* ordered Sn0.5Ge0.5Se2 (I-4), 1/1 SL: MVS onset of strong absorption (10 per μm) 2.912 eV, reflectance at 589 nm 20.88 %, refractive index at 589 nm 2.683, extinction coefficient at 589 nm 0.000, refractive index at 193 nm 2.060, extinction coefficient at 193 nm 1.570
* K2ScInO4 (P-6m2), 2/2 SL: HSE06 hybrid DFT onset of strong absorption (10 per μm) 6.009 eV, reflectance at 589 nm 8.587 %, refractive index at 589 nm 1.829, extinction coefficient at 589 nm 0.000, refractive index at 193 nm 2.319, extinction coefficient at 193 nm 0.344
* digallium tritelluride (I41md): GGA-PBEsol onset of strong absorption (10 per μm) 2.085 eV, reflectance at 589 nm 34.94 %, refractive index at 589 nm 3.823, extinction coefficient at 589 nm 0.494, refractive index at 193 nm 1.300, extinction coefficient at 193 nm 2.141
* Cd3S2Se (Cc): GGA-PBEsol onset of strong absorption (10 per μm) 2.523 eV, reflectance at 589 nm 22.58 %, refractive index at 589 nm 2.771, extinction coefficient at 589 nm 0.312, refractive index at 193 nm 1.990, extinction coefficient at 193 nm 1.599
* MgZnC (P4/mmm), 2/2 SL: HSE06 hybrid DFT onset of strong absorption (10 per μm) 2.868 eV, reflectance at 589 nm 26.77 %, refractive index at 589 nm 3.131, extinction coefficient at 589 nm 0.194, refractive index at 193 nm 2.747, extinction coefficient at 193 nm 2.064
* rutile TiO2 (P42/mnm): HSEsol onset of strong absorption (10 per μm) 4.134 eV, reflectance at 589 nm 19.15 %, refractive index at 589 nm 2.556, extinction coefficient at 589 nm 0.000, refractive index at 193 nm 1.714, extinction coefficient at 193 nm 1.666; vs measured: refractive index 2.9 (rutile, larger of the two principal indices)
* CuScS2 (I-42d): r2SCAN meta-GGA onset of strong absorption (10 per μm) 2.123 eV, reflectance at 589 nm 34.32 %, refractive index at 589 nm 3.779, extinction coefficient at 589 nm 0.421, refractive index at 193 nm 1.985, extinction coefficient at 193 nm 1.389
* 3R-copper(I) aluminate: GGA-PBEsol onset of strong absorption (10 per μm) 2.594 eV, reflectance at 589 nm 21.98 %, refractive index at 589 nm 2.765, extinction coefficient at 589 nm 0.000, refractive index at 193 nm 1.589, extinction coefficient at 193 nm 0.793
* LiIn2AsS2 (I-4m2): N12 onset of strong absorption (10 per μm) 2.147 eV, reflectance at 589 nm 26.81 %, refractive index at 589 nm 3.081, extinction coefficient at 589 nm 0.430, refractive index at 193 nm 1.610, extinction coefficient at 193 nm 1.912
* ordered Sn0.5Si0.5O2 (I41/a): MGGAC onset of strong absorption (10 per μm) 4.974 eV, reflectance at 589 nm 9.811 %, refractive index at 589 nm 1.912, extinction coefficient at 589 nm 0.000, refractive index at 193 nm 1.978, extinction coefficient at 193 nm 0.401
* chalcopyrite CuBSe2 (I-42d): HSE06 hybrid DFT onset of strong absorption (10 per μm) 3.651 eV, reflectance at 589 nm 23.07 %, refractive index at 589 nm 2.848, extinction coefficient at 589 nm 0.000, refractive index at 193 nm 2.104, extinction coefficient at 193 nm 1.838
* lithium metathioborate (I-42d): GGA-PBEsol onset of strong absorption (10 per μm) 4.354 eV, reflectance at 589 nm 19.99 %, refractive index at 589 nm 2.617, extinction coefficient at 589 nm 0.000, refractive index at 193 nm 2.935, extinction coefficient at 193 nm 2.238
* Rb2CuAuC4 (P4/mmm), 2/2 SL: HSE06 hybrid DFT onset of strong absorption (10 per μm) 3.272 eV, reflectance at 589 nm 11.31 %, refractive index at 589 nm 2.014, extinction coefficient at 589 nm 0.000, refractive index at 193 nm 1.252, extinction coefficient at 193 nm 0.671
* germanium diselenide (I-42d): GGA-PBEsol onset of strong absorption (10 per μm) 1.986 eV, reflectance at 589 nm 39.81 %, refractive index at 589 nm 4.178, extinction coefficient at 589 nm 0.975, refractive index at 193 nm 1.860, extinction coefficient at 193 nm 2.024; vs measured: GeSe2 (phase not stated): refractive index 3.32 (at 589 nm, greatest principal value)
* K2TaNbO6 (R3m), 2/2 SL: r2SCAN meta-GGA onset of strong absorption (10 per μm) 3.501 eV, reflectance at 589 nm 16.58 %, refractive index at 589 nm 2.374, extinction coefficient at 589 nm 0.000, refractive index at 193 nm 1.357, extinction coefficient at 193 nm 1.505; vs measured: KTa0.5Nb0.5O3 (alloy): refractive index 2.275 (film, at 488 nm)